Computed values

Task: estimate the ωB97X-D3(BJ) result for gaseous Ru(NH2) (name: amidoruthenium).
Answer: d(Ru–N) 1.901 angstrom

Task: estimate the ωB97X-D3(BJ) result for the gas-phase reaction Ru(cyclo[CHCHCHCHN])(EtCp) + C6H5OH → Ru(OC6H5)(EtCp) + cyclo[CHCHCHCHNH] (second reactant: a molecular model of a phenolic hydroxyl; surface modeled: an oxidised carbon mask, or a resist).
Answer: first reactant's reacting Ru–N bond length 2.18 angstrom, Mayer bond order of the reacting Ru-N bond in the first reactant 0.42, Hirshfeld charge of Ru in the first reactant 0.31 e, r(H-O) for the reacting bond of reactant 2 0.96 angstrom and Mayer bond order (MBO) of the reactive H–O bond in the second reactant 0.96

Task: estimate the DFT (r2SCAN) result for the Ru_Cu-N_i pair in copper (Cu) in No. 225 (108-atom host supercell).
Answer: pair separation r(Ru–N) for the most stable structure identified 1.86 angstrom

Q: What does ωB97X-D3(BJ) give for the gas-phase reaction Ru(EtCp)2 + Si(NH2)4 → Ru(NHSi(NH2)3)(EtCp) + EtCpH (second reactant: a molecular model of an amino group; surface modeled: silicon nitride; EtCpH: 1-ethylcyclopentadiene) (remark: the new group bends back onto the metal, which a surface may not allow)?
A: The r(Ru–N) for the bond formed in the first product is 1.97 angstrom, the Mayer bond order (MBO) of the newly formed Ru–N bond in the first product is 0.65 and the first product's Hirshfeld charge on ruthenium is 0.30 e.

Task: estimate the ωB97X-D3(BJ) result for the gas-phase ligand exchange Ru(Me-amd)2(CO)2 + Si2H6 → RuH(Me-amd)(CO)2 + CH3NC(CH3)N(CH3)SiH2SiH3 (Me-amd: N,N'-dimethylacetamidinate).
Answer: first reactant's reacting Ru–N bond length 2.09 angstrom, Mayer bond order of the reacting Ru-N bond in the first reactant 1.02, Hirshfeld charge of Ru in the first reactant 0.42 e, r(Si-H) for the reacting bond of reactant 2 1.49 angstrom, Mayer bond order (MBO) of the reactive Si–H bond in the second reactant 0.95 and net atomic charge of the reacting Si in reactant 2 by Hirshfeld partitioning 0.2 e

Q: What does ωB97X-D3(BJ) give for gaseous Ru(NMe2) (name: (dimethylamido)ruthenium)?
A: The d(Ru–N) is 1.889 angstrom.

Task: estimate the ωB97X-D3(BJ) result for the gas-phase reaction Ru(cyclo[CHCHCHCHN])(EtCp) + Si(NH2)4 → Ru(NHSi(NH2)3)(EtCp) + cyclo[CHCHCHCHNH] (second reactant: a molecular model of an amino group; surface modeled: silicon nitride) (remark: the new group bends back onto the metal, which a surface may not allow).
Answer: r(Ru–N) for the bond formed in the first product 1.97 angstrom, Mayer bond order (MBO) of the newly formed Ru–N bond in the first product 0.65 and first product's Hirshfeld charge on ruthenium 0.30 e